Compound & Case & Theory & Remark & Result \\
\hline
H/Si(100)-(2×1) with H-Si-Si-H dimers & etch step (*Si)SiBr3 + HBr(g) → *SiH + SiBr4(g) (HBr breaking the last Si-Si back bond; once the site has reacted with 2 HBr), simulation cell of 1.18 nm² & transition-state theory on rev-vdW-DF2//r2SCAN+rVV10 & r2SCAN+rVV10 missed its lab check on barriers; a lower path may exist & base-10 logarithm of the reaction rate in s⁻¹ per unoccupied site, starting from the gaseous reactant at 1 Torr and 25 °C -21.2; base-10 logarithm of the reaction rate in s⁻¹ per unoccupied site, starting from the gaseous reactant at 1 Torr and 250 °C -10.9; base-10 logarithm of the reaction rate in s⁻¹ per unoccupied site, starting from the gaseous reactant at 1 Torr and 600 °C -5.3; common logarithm of the rate coefficient in s⁻¹ for crossing the barrier from the adsorbed state at 25 °C -15.3; common logarithm of the rate coefficient in s⁻¹ for crossing the barrier from the adsorbed state at 250 °C -3.7 \\
α-cristobalite SiO$_2$(101) slab terminated by 4.9 single Si–OH groups per nm² of surface & etch step (*O)Si(OH)3 + H2O(g) → *OH + Si(OH)4(g) (H2O breaking the last Si-O back bond; once the site has reacted with 2 H2O), simulation cell of 1.63 nm² & transition-state theory on HSE06-D3(BJ)//r2SCAN+rVV10 with a ωB97M-V cluster correction & r2SCAN+rVV10 missed its lab check on barriers; a higher saddle may lie on the way & base-10 logarithm of the reaction rate in s⁻¹ per unoccupied site, starting from the gaseous reactant at 1 Torr and 250 °C -8.2; base-10 logarithm of the reaction rate in s⁻¹ per unoccupied site, starting from the gaseous reactant at 1 Torr and 600 °C -4.1; common logarithm of the rate coefficient in s⁻¹ for crossing the barrier from the adsorbed state at 25 °C -15.9; common logarithm of the rate coefficient in s⁻¹ for crossing the barrier from the adsorbed state at 250 °C -3.5; common logarithm of the rate coefficient in s⁻¹ for crossing the barrier from the adsorbed state at 600 °C 3.1 \\